[LDA] single-layer GaS topped by a parallel MgCl2 monolayer that slides to take the stacking sequence from AbbA BcA to AbbA CaB, sites lettered from the bottom, anions in capitals, strained to a common lattice (remark: not checked against measurements): peak interlayer shear stress (out of AbbA BcA stacking) = 225 MPa